Calculated properties

1. BaLaAgTe3 (space group Cmcm), at 300 K: r²SCAN+rVV10 median speed (heat carriers along the best direction) 1.4 km/s, median lifetime (heat carriers along the best direction) 8.8 ps
2. Mn5O9F (space group P1, no. 1), at 300 kelvin: r²SCAN+U+rVV10 median speed (heat carriers along the best direction) 4.1 km/s, median lifetime (heat carriers along the best direction) 13 ps
3. CaCoN (space group P42/mmc, no. 131), at 300 kelvin: r²SCAN median speed (heat carriers along the best direction) 3.3 km/s, median lifetime (heat carriers along the best direction) 6.7 ps
4. diindium tritelluride (In2Te3) (space group Imm2, no. 44), at 600 kelvin: r²SCAN+rVV10 median speed (heat carriers along the best direction) 1.1 km/s, median lifetime (heat carriers along the best direction) 4.9 ps
5. V3O2F5 (space group Immm), at 600 K: r²SCAN+U median speed (heat carriers along the best direction) 2.8 km/s, median lifetime (heat carriers along the best direction) 9.2 ps
6. MoSeS (space group P-3m1), at 600 K: r²SCAN+rVV10 median speed (heat carriers along the best direction) 2.9 km/s, median lifetime (heat carriers along the best direction) 14 ps
7. BaCaZnP2 (space group Cmc21, no. 36), at 300 kelvin: r²SCAN+rVV10 median speed (heat carriers along the worst direction) 1.8 km/s, median lifetime (heat carriers along the worst direction) 25 ps
8. NaScS2 (space group R-3m, no. 166), at 300 kelvin: r²SCAN median speed (heat carriers along the worst direction) 1.9 km/s, median lifetime (heat carriers along the worst direction) 5.6 ps
9. SrB2S4 (space group Cccm, no. 66), at 300 kelvin: r²SCAN median speed (heat carriers along the worst direction) 2.2 km/s, median lifetime (heat carriers along the worst direction) 16 ps
10. Ba2HfO2S2 (space group I4/mmm, no. 139), at 300 kelvin: r²SCAN median speed (heat carriers along the worst direction) 1.7 km/s, median lifetime (heat carriers along the worst direction) 9.1 ps
11. CsP7 (space group Pbcm, no. 57), at 300 kelvin: r²SCAN+rVV10 median speed (heat carriers along the worst direction) 1.3 km/s, median lifetime (heat carriers along the worst direction) 7.2 ps
12. Ba2Cu3O5 (space group Cmmm), at 600 K: r²SCAN median speed (heat carriers along the worst direction) 1.7 km/s, median lifetime (heat carriers along the worst direction) 3.1 ps